rev-vdW-DF2 run on InCuO (Pma2, orthorhombic) finished: electronic density of states near the Fermi level (within about 0.4 eV) = 0.174 states/eV per atom
GGA-PBE run on ZrNi₆Ge₃Si₃ (P-6m2, hexagonal) finished: electronic density of states near the Fermi level (within about 0.4 eV) = 0.610 states/eV per atom